First-principles data

Within revPBE, Fe4CoNi3 [P4mm, no. 99] (-1.2% biaxial strain in the (100) plane) is found to have a total magnetic moment per atom of 1.68 μ_B/atom.
Within HSE06, YScN2 [P4/mmm, no. 123] (+1% uniaxial strain along [110]) is found to have a calculated lowest direct band-gap energy E_dir of 0.947 eV.